We ran optB88-vdW//rev-vdW-DF2 on the net deposition reaction PtCl2(CO)2 (g) + 3 SiH2Cl2 (g) -> PtSi (s) + 2 SiCl4 (g) + 2 CO (g) + 3 H2 (g) (remark: this method missed its lab check, putting depositions too far uphill) and found that its ΔE_rxn (electronic) is -1.77 eV, its ΔG_rxn (200 °C, each gas at 1 bar) is -3.38 eV, its ΔG_rxn (300 °C, each gas at 1 bar) is -3.67 eV and its ΔG_rxn (400 °C, each gas at 1 bar) is -3.96 eV.
When the reaction Ni(PF3)4(g) + 1/2 Si2Cl6(g) + 3/2 H2(g) → NiSi(s) + 4 PF3(g) + 3 HCl(g) is calculated with optB88-vdW//rev-vdW-DF2 (remark: this method missed its lab check, putting depositions too far uphill), the ΔE_rxn (electronic) is 3.32 eV, the ΔG_rxn (200 °C, each gas at 1 bar) is 0.08 eV, the ΔG_rxn (300 °C, each gas at 1 bar) is -0.53 eV and the ΔG_rxn (400 °C, each gas at 1 bar) is -1.13 eV.
When the reaction MoO2Br2(g) + 3 SiH3CH3(g) → MoSi2(s) + SiBr2(g) + 2 CO(g) + 15/2 H2(g) + CH3(g) is calculated with optB88-vdW//rev-vdW-DF2 (remark: this method missed its lab check, putting depositions too far uphill), the ΔE_rxn (electronic) is 6.28 eV, the ΔG_rxn (200 °C, each gas at 1 bar) is 1.08 eV, the ΔG_rxn (300 °C, each gas at 1 bar) is 0.19 eV and the ΔG_rxn (400 °C, each gas at 1 bar) is -0.71 eV.
When the reaction TiSi2(s) + SiH3N(CH3)2(g) → 2 SiC(s) + TiN(s) + Si(s) + 9/2 H2(g) is calculated with r²SCAN+rVV10//rev-vdW-DF2 (remark: not checked against measurements), the ΔE_rxn (electronic) is -2.39 eV, the ΔG_rxn (200 °C, each gas at 1 bar) is -4.68 eV, the ΔG_rxn (300 °C, each gas at 1 bar) is -5.00 eV and the ΔG_rxn (400 °C, each gas at 1 bar) is -5.34 eV.
We ran optB88-vdW//rev-vdW-DF2 on the reaction Ru(C6H6)(chd)(g) + Al(CH3)3(g) + 3/14 H2(g) → RuAl(s) + chd(g) + 8/7 C6H6(g) + 15/7 CH4(g) (chd: 1,3-cyclohexadiene) (remark: this method missed its lab check, putting depositions too far uphill) and found that its ΔE_rxn (electronic) is -3.17 eV, its ΔG_rxn (200 °C, each gas at 1 bar) is -4.18 eV, its ΔG_rxn (300 °C, each gas at 1 bar) is -4.39 eV and its ΔG_rxn (400 °C, each gas at 1 bar) is -4.60 eV.
We ran optB88-vdW//rev-vdW-DF2 on the reaction 1/2 [RhCl(CO)2]2(g) + O2(g) → Rh(s) + 2 CO2(g) + 1/2 Cl2(g) (remark: this method missed its lab check, putting depositions too far uphill) and found that its ΔE_rxn (electronic) is -3.83 eV, its ΔG_rxn (200 °C, each gas at 1 bar) is -4.24 eV, its ΔG_rxn (300 °C, each gas at 1 bar) is -4.33 eV and its ΔG_rxn (400 °C, each gas at 1 bar) is -4.42 eV.
We ran r²SCAN+rVV10//rev-vdW-DF2 on the overall ALD reaction Mo(C6H6)(CO)3(g) + 6 HCOOH(g) → Mo(s) + 15 CO(g) + 9 H2(g) (remark: this method missed its lab check, putting depositions too far uphill) and found that its ΔE_rxn (electronic) is 18.52 eV, its ΔG_rxn (200 °C, each gas at 1 bar) is 4.51 eV, its ΔG_rxn (300 °C, each gas at 1 bar) is 2.13 eV and its ΔG_rxn (400 °C, each gas at 1 bar) is -0.26 eV.
When the reaction RhH(PF3)4(g) + 2 SiH3Cl(g) → RhSi(s) + 4 PF3(g) + SiCl2(g) + 7/2 H2(g) is calculated with optB88-vdW//rev-vdW-DF2 (remark: this method missed its lab check, putting depositions too far uphill), the ΔE_rxn (electronic) is 1.54 eV, the ΔG_rxn (200 °C, each gas at 1 bar) is -2.49 eV, the ΔG_rxn (300 °C, each gas at 1 bar) is -3.24 eV and the ΔG_rxn (400 °C, each gas at 1 bar) is -3.99 eV.
When the reaction 13/4 IrSi(s) + [IrCl3]2(g) → 7/4 Ir3Si(s) + 3/2 SiCl4(g) is calculated with RPBE//rev-vdW-DF2 (remark: this method missed its lab check, putting depositions too far uphill), the ΔE_rxn (electronic) is -6.01 eV, the ΔG_rxn (200 °C, each gas at 1 bar) is -6.16 eV, the ΔG_rxn (300 °C, each gas at 1 bar) is -6.19 eV and the ΔG_rxn (400 °C, each gas at 1 bar) is -6.21 eV.
When the reaction 3 IrCp(CO)2(g) + 5/3 Si3H8(g) → Ir3Si5(s) + 3 CpH(g) + 6 CO(g) + 31/6 H2(g) is calculated with rev-vdW-DF2 (remark: this method missed its lab check, putting depositions too far uphill), the ΔE_rxn (electronic) is -2.56 eV, the ΔG_rxn (200 °C, each gas at 1 bar) is -8.27 eV, the ΔG_rxn (300 °C, each gas at 1 bar) is -9.36 eV and the ΔG_rxn (400 °C, each gas at 1 bar) is -10.45 eV.
When the reaction 2 Ru(CO)5(g) + 3 SiH4(g) → Ru2Si3(s) + 10 CO(g) + 6 H2(g) is calculated with rev-vdW-DF2 (remark: this method missed its lab check, putting depositions too far uphill), the ΔE_rxn (electronic) is 3.23 eV, the ΔG_rxn (200 °C, each gas at 1 bar) is -4.14 eV, the ΔG_rxn (300 °C, each gas at 1 bar) is -5.53 eV and the ΔG_rxn (400 °C, each gas at 1 bar) is -6.92 eV.
When the net deposition reaction TiF4 (g) + 8 SiH3Cl (g) -> TiSi2 (s) + 4 SiCl2 (g) + 2 SiF2 (g) + 12 H2 (g) is calculated with optB88-vdW//rev-vdW-DF2 (remark: this method missed its lab check, putting depositions too far uphill), the ΔE_rxn (electronic) is 7.19 eV, the ΔG_rxn (200 °C, each gas at 1 bar) is 1.34 eV, the ΔG_rxn (300 °C, each gas at 1 bar) is 0.26 eV and the ΔG_rxn (400 °C, each gas at 1 bar) is -0.84 eV.
When the reaction Ru(MeCp)2(g) + 12 O2(g) → Ru(s) + 12 CO2(g) + 7 H2(g) is calculated with optB88-vdW//rev-vdW-DF2 (remark: this method missed its lab check, putting depositions too far uphill), the ΔE_rxn (electronic) is -47.66 eV, the ΔG_rxn (200 °C, each gas at 1 bar) is -51.70 eV, the ΔG_rxn (300 °C, each gas at 1 bar) is -52.36 eV and the ΔG_rxn (400 °C, each gas at 1 bar) is -53.04 eV.
We ran r²SCAN+rVV10//rev-vdW-DF2 on the reaction Rh(CH2CHCH2)(CO)2(g) + 2 Al(CH3)2Cl(g) → RhAl(s) + Al(CH3)Cl2(g) + CH3CHCH2(g) + 3/2 C2H2(g) + 2 CO(g) + 5/2 H2(g) (remark: this method missed its lab check, putting depositions too far uphill) and found that its ΔE_rxn (electronic) is 3.75 eV, its ΔG_rxn (200 °C, each gas at 1 bar) is 0.32 eV, its ΔG_rxn (300 °C, each gas at 1 bar) is -0.27 eV and its ΔG_rxn (400 °C, each gas at 1 bar) is -0.86 eV.
When the reaction 3/4 WSi2(s) + WF6(g) → 7/4 W(s) + 3/2 SiF4(g) is calculated with r²SCAN+rVV10//rev-vdW-DF2 (remark: this method missed its lab check, putting depositions too far uphill), the ΔE_rxn (electronic) is -4.36 eV, the ΔG_rxn (200 °C, each gas at 1 bar) is -4.69 eV, the ΔG_rxn (300 °C, each gas at 1 bar) is -4.76 eV and the ΔG_rxn (400 °C, each gas at 1 bar) is -4.83 eV.
When the reaction RuH2(PF3)4(g) + SiH3N(CH3)2(g) → RuSi(s) + 4 PF3(g) + CH3NCH2(g) + 3 H2(g) is calculated with optB88-vdW//rev-vdW-DF2 (remark: this method missed its lab check, putting depositions too far uphill), the ΔE_rxn (electronic) is 2.43 eV, the ΔG_rxn (200 °C, each gas at 1 bar) is -2.11 eV, the ΔG_rxn (300 °C, each gas at 1 bar) is -2.95 eV and the ΔG_rxn (400 °C, each gas at 1 bar) is -3.77 eV.
When the reaction Ta(CH3)3Cl2(g) + H2(g) → Ta(s) + 3 CH3(g) + 2 HCl(g) is calculated with RPBE//rev-vdW-DF2 (remark: this method missed its lab check, putting depositions too far uphill), the ΔE_rxn (electronic) is 6.05 eV, the ΔG_rxn (200 °C, each gas at 1 bar) is 3.77 eV, the ΔG_rxn (300 °C, each gas at 1 bar) is 3.35 eV and the ΔG_rxn (400 °C, each gas at 1 bar) is 2.93 eV.
When the reaction TaCp(CO)4(g) + 2 SiCl4(g) + 13/2 H2(g) → TaSi2(s) + 5/2 C2H4(g) + 4 CO(g) + 8 HCl(g) is calculated with rev-vdW-DF2 (remark: this method missed its lab check, putting depositions too far uphill), the ΔE_rxn (electronic) is 8.44 eV, the ΔG_rxn (200 °C, each gas at 1 bar) is 4.49 eV, the ΔG_rxn (300 °C, each gas at 1 bar) is 3.64 eV and the ΔG_rxn (400 °C, each gas at 1 bar) is 2.82 eV.
When the reaction Sc(N(CH3)2)3(g) + 3/2 [AlI3]2(g) + 3 H2(g) → Al3Sc(s) + 3 HCN(g) + 3 CH4(g) + 9 HI(g) is calculated with optB88-vdW//rev-vdW-DF2 (remark: this method missed its lab check, putting depositions too far uphill), the ΔE_rxn (electronic) is 13.22 eV, the ΔG_rxn (200 °C, each gas at 1 bar) is 5.79 eV, the ΔG_rxn (300 °C, each gas at 1 bar) is 4.45 eV and the ΔG_rxn (400 °C, each gas at 1 bar) is 3.13 eV.
We ran optB88-vdW//rev-vdW-DF2 on the reaction 3 Rh(acac)3(g) + 4 SiH4(g) → Rh3Si4(s) + 9 CH3CCH(g) + 63/8 CH2CO(g) + 9/4 CO2(g) + 8 H2(g) + 45/8 H2O(g) (acac: acetylacetonate) (remark: this method missed its lab check, putting depositions too far uphill) and found that its ΔE_rxn (electronic) is 23.48 eV, its ΔG_rxn (200 °C, each gas at 1 bar) is 1.56 eV, its ΔG_rxn (300 °C, each gas at 1 bar) is -2.51 eV and its ΔG_rxn (400 °C, each gas at 1 bar) is -6.58 eV.
We ran optB88-vdW//rev-vdW-DF2 on the reaction 5 MoF6(g) + 13 SiH3CH3(g) → Mo5Si3(s) + 10 SiF3CH3(g) + 39/2 H2(g) + 3 CH3(g) (remark: this method missed its lab check, putting depositions too far uphill) and found that its ΔE_rxn (electronic) is -29.77 eV, its ΔG_rxn (200 °C, each gas at 1 bar) is -38.22 eV, its ΔG_rxn (300 °C, each gas at 1 bar) is -39.80 eV and its ΔG_rxn (400 °C, each gas at 1 bar) is -41.42 eV.
When the reaction 12 Al3Ti(s) + Al(CH3CH(CH2)CH3)3(g) → 12 TiC(s) + 37 Al(s) + 27/2 H2(g) is calculated with r²SCAN+rVV10//rev-vdW-DF2 (remark: this method missed its lab check, putting depositions too far uphill), the ΔE_rxn (electronic) is 1.78 eV, the ΔG_rxn (200 °C, each gas at 1 bar) is -8.93 eV, the ΔG_rxn (300 °C, each gas at 1 bar) is -10.51 eV and the ΔG_rxn (400 °C, each gas at 1 bar) is -12.11 eV.
We ran RPBE//rev-vdW-DF2 on the reaction 2 Ir(CH2CHCH2)(CO)3(g) + 9 AlH(CH3)2(g) → Ir2Al9(s) + 12 C2H2(g) + 6 CO(g) + 49/2 H2(g) (remark: this method missed its lab check, putting depositions too far uphill) and found that its ΔE_rxn (electronic) is 28.93 eV, its ΔG_rxn (200 °C, each gas at 1 bar) is 7.67 eV, its ΔG_rxn (300 °C, each gas at 1 bar) is 4.10 eV and its ΔG_rxn (400 °C, each gas at 1 bar) is 0.50 eV.
When the reaction NbBr5(g) + 13/4 SiH3N(CH3)2(g) → NbSi2(s) + 5/4 SiBr4(g) + 13/4 CH3NCH2(g) + 13/2 H2(g) is calculated with r²SCAN+rVV10//rev-vdW-DF2 (remark: this method missed its lab check, putting depositions too far uphill), the ΔE_rxn (electronic) is 3.26 eV, the ΔG_rxn (200 °C, each gas at 1 bar) is -1.28 eV, the ΔG_rxn (300 °C, each gas at 1 bar) is -2.06 eV and the ΔG_rxn (400 °C, each gas at 1 bar) is -2.86 eV.
When the reaction 9 Mo(s) + Al(CH3)3(g) → Mo3Al(s) + 3 Mo2C(s) + 9/2 H2(g) is calculated with rev-vdW-DF2 (remark: this method missed its lab check, putting depositions too far uphill), the ΔE_rxn (electronic) is -1.52 eV, the ΔG_rxn (200 °C, each gas at 1 bar) is -3.78 eV, the ΔG_rxn (300 °C, each gas at 1 bar) is -4.08 eV and the ΔG_rxn (400 °C, each gas at 1 bar) is -4.39 eV.
We ran rev-vdW-DF2 on the reaction TiCl4(g) + 13 AlH(CH3)2(g) → Al3Ti(s) + 6 Al(CH3)3(g) + 4 Al(CH3)2Cl(g) + 13/2 H2(g) (remark: this method missed its lab check, putting depositions too far uphill) and found that its ΔE_rxn (electronic) is -7.45 eV, its ΔG_rxn (200 °C, each gas at 1 bar) is -7.43 eV, its ΔG_rxn (300 °C, each gas at 1 bar) is -7.50 eV and its ΔG_rxn (400 °C, each gas at 1 bar) is -7.55 eV.
We ran r²SCAN+rVV10//rev-vdW-DF2 on the reaction NiCp(NO)(g) + 4 SiH3Cl(g) → NiSi2(s) + 1/3 CpH(g) + 2 SiCl2(g) + 2/3 C2H2(g) + HCN(g) + CO(g) + 19/3 H2(g) (remark: this method missed its lab check, putting depositions too far uphill) and found that its ΔE_rxn (electronic) is 3.69 eV, its ΔG_rxn (200 °C, each gas at 1 bar) is -0.79 eV, its ΔG_rxn (300 °C, each gas at 1 bar) is -1.61 eV and its ΔG_rxn (400 °C, each gas at 1 bar) is -2.44 eV.
We ran rev-vdW-DF2 on the reaction Co(acac)3(g) + 13/2 SiH2Cl2(g) → CoSi2(s) + 9/2 SiCl2(g) + 9/2 C2H2(g) + 6 CO(g) + 21/2 H2(g) + 4 HCl(g) (acac: acetylacetonate) (remark: this method missed its lab check, putting depositions too far uphill) and found that its ΔE_rxn (electronic) is 28.46 eV, its ΔG_rxn (200 °C, each gas at 1 bar) is 10.77 eV, its ΔG_rxn (300 °C, each gas at 1 bar) is 7.63 eV and its ΔG_rxn (400 °C, each gas at 1 bar) is 4.47 eV.
We ran rev-vdW-DF2 on the reaction Ir(EtCp)(chd)(g) + 9/2 CH3CH2OH(g) → Ir(s) + 9/2 CH3CHO(g) + 13/2 C2H4(g) (chd: 1,3-cyclohexadiene) (remark: this method missed its lab check, putting depositions too far uphill) and found that its ΔE_rxn (electronic) is 5.08 eV, its ΔG_rxn (200 °C, each gas at 1 bar) is -0.34 eV, its ΔG_rxn (300 °C, each gas at 1 bar) is -1.30 eV and its ΔG_rxn (400 °C, each gas at 1 bar) is -2.26 eV.
When the reaction 1/2 [IrCl3]2(g) + 5/4 SiH3Cl(g) → IrSi(s) + 1/4 SiHCl3(g) + 7/2 HCl(g) is calculated with RPBE//rev-vdW-DF2 (remark: this method missed its lab check, putting depositions too far uphill), the ΔE_rxn (electronic) is -2.84 eV, the ΔG_rxn (200 °C, each gas at 1 bar) is -4.04 eV, the ΔG_rxn (300 °C, each gas at 1 bar) is -4.28 eV and the ΔG_rxn (400 °C, each gas at 1 bar) is -4.52 eV.
We ran RPBE//rev-vdW-DF2 on the reaction Co(acac)2(g) + AlI3(g) → CoAl(s) + 2 CH3CHCH2(g) + 11/3 CO(g) + 3/2 I2(g) + 1/3 CH4(g) + 1/3 H2O(g) (acac: acetylacetonate) (remark: this method missed its lab check, putting depositions too far uphill) and found that its ΔE_rxn (electronic) is 4.66 eV, its ΔG_rxn (200 °C, each gas at 1 bar) is -0.12 eV, its ΔG_rxn (300 °C, each gas at 1 bar) is -1.02 eV and its ΔG_rxn (400 °C, each gas at 1 bar) is -1.91 eV.
We ran optB88-vdW//rev-vdW-DF2 on the reaction 7/2 RhSi(s) + [RhCl(PF3)2]2(g) → 7/3 Rh2P(s) + 5/6 RhP2(s) + 1/2 SiCl4(g) + 3 SiF4(g) (remark: this method missed its lab check, putting depositions too far uphill) and found that its ΔE_rxn (electronic) is -10.87 eV, its ΔG_rxn (200 °C, each gas at 1 bar) is -12.51 eV, its ΔG_rxn (300 °C, each gas at 1 bar) is -12.82 eV and its ΔG_rxn (400 °C, each gas at 1 bar) is -13.12 eV.